Calculated properties

Within r2SCAN+rVV10 with HSE06 band edges, F at the Se position in orthorhombic BaYAgSe3 [Cmcm] (8f site at (0, 0.36, 0.05)) is found to have a transition level (−/+) above E_v of 1.84 eV and a transition level (−/+) below E_c of 0.23 eV.
Within r2SCAN with HSE06 band edges, Zn2BeO3 [Imm2] is found to have a p-type pinning energy E_pin(p) − E_VBM of 0.32 eV and an n-type doping limit (E_CBM − E_F) of -0.80 eV.
Within r2SCAN with HSE06 band edges, Zn on In's site in ZnIn2SnP4 [I-42m] is found to have an acceptor level (−/0) above E_v of 0.03 eV and an acceptor level (−/0) below E_c of 1.42 eV.
A (0 1 0) slab of orthorhombic SbO2 [Pnna] (outermost layer a half layer of Sb, subsurface O, from the bulk band edges) was studied in r2SCAN, where its ionization potential equals 5.61 eV.
Within HSE06, a random alloy of Zn0.75Mg0.25Al2O4 [Fd-3m] is found to have a calculated band gap of 6.22 eV.
Within r2SCAN+rVV10, rhombohedral BaSrCuGa [R3m] is found to have a Cu–Ga nearest-neighbor distance of 2.54 Å, a Sr–Cu nearest-neighbor distance of 3.23 Å and a Ba–Ga nearest-neighbor distance of 3.36 Å.
Cu and Sn on each other's sites in monoclinic Cu5SnO4(BO3)2 [P2_1/c] (charge: 0) was studied in r2SCAN, where its formation energy of a pair of neighbouring anti-site defects equals 0.89 eV.
A (10-10) slab of trigonal BaZnO2 [P3_121] (outermost layer ZnO, subsurface ZnO, from the bulk band edges) was studied in r2SCAN, where its E_vac − E_CBM equals 2.53 eV.